DFT results

Mg3Pd2Au2 in I4/mmm by r²SCAN => crystal density 9.79 g/cc, atomization energy per atom 3.49 eV/atom, N(EF) 0.274 per eV per atom